1. RbAuS, (100) film, about 10 Å thick, with Tl for the outermost Au: PBEsol ionization potential 4.57 eV